We ran HSE06 on the (112̄0) surface plane of HgZn₂S₂Se (space group R3m, No. 160) (9.8 Å thin film) and found that its computed VBM–CBM gap is 2.1 eV.
When a (101) film of CdO (~10 Å thick, outermost Cd replaced by Hg) is calculated with WC, the E_vac − E_CBM is 5.0 eV.
When the (100) surface of PdAuAg4 (space group C2/m) (4.3 Å film) is calculated with PBEsol, the specific surface energy is 1.2 J/m2.
We ran LDA on the (0001) surface plane of IrAl₃ (space group P6₃/mmc, No. 194) (11.6 Å thin film) and found that its specific surface energy is 1.6 J/m2.
When a sheet of InSbSe (space group Cm) (2 layers) is calculated with mTASK (remark: doubtful: the run may have ended in a false, metastable or unconverged electronic or spin state), the E_vac − E_VBM is 4.6 eV.
When the (100) surface plane of Mg₄AgCu (space group I422, No. 97) (9.7 Å thin film) is calculated with r2SCAN+rVV10, the electron work function is 3.6 eV.
When the point defect Zn_Ga (site 2 of 2) in InGaBAs₃ (space group P1, No. 1) (sublattice concentration 1/4) is calculated with HSE06, the computed largest gap near EF is 0.331 eV and the computed energy gap between occupied and unoccupied states is 0.000 eV.
When the (010) surface of MnPt2Zn8 (space group Immm) (7.0 Å film) is calculated with r2SCAN+rVV10 (remark: not the ground state), the average DOS within approximately ±0.2 eV of the Fermi level is 0.338 states/eV per atom, the spin polarization near EF is -6.29 % and the largest local spin magnetic moment μ_spin is 4.086 μB.
When CrPd₄Au₄ (space group I4/mmm, No. 139) is calculated with r2SCAN (remark: not the ground state), the average DOS within approximately ±0.4 eV of the Fermi level is 0.672 states/eV per atom, the spin polarization near EF is 36.91 % and the largest local spin magnetic moment μ_spin is 3.585 μB.
We ran r2SCAN+rVV10 on the point defect Se_Te (site 5 of 5) in ordered Hf₀.₂Ti₀.₈Te₂ (space group P3̄m1, No. 164) (sublattice concentration 1/30) and found that its average DOS within approximately ±0.4 eV of the Fermi level is 0.450 states/eV per atom.
We ran r2SCAN on ordered Ta₀.₂₅Nb₁.₇₅N (space group P3m1, No. 156) and found that its average DOS within approximately ±0.4 eV of the Fermi level is 0.422 states/eV per atom.
We ran r2SCAN+SOC on Zr₅Mo (space group P4/mmm, No. 123) and found that its average volume per atom is 22 Å³ per atom.